Q: What does HSE06 give for the silicon-tungsten pair (Si_Hf–W_Hf) in monoclinic HfO2 (spin-polarized, total moment 1 μB at charge state -1 and 2 μB at charge state -2, not the lowest-energy structure but a metastable one at charge state -1) (remark: may be a broken-symmetry spin state)?
A: The trap level Et − Ev (−2/−1) is 4.82 eV and the trap depth Ec − Et (−2/−1) is 0.90 eV.

Q: What does r²SCAN give for Re on Si's site in 4H-SiC (P63mc) (in its lowest form at each charge) (remark: its two charges lie on unlike sites or axes; not checked against measurements)?
A: The trap level Et − Ev (0/+1) is 1.61 eV, the pressure coefficient of the energy separation from the VBM up to the (+1/0) level is 3 meV/GPa and the d[EC − ε(+1/0)]/dP is -1 meV/GPa.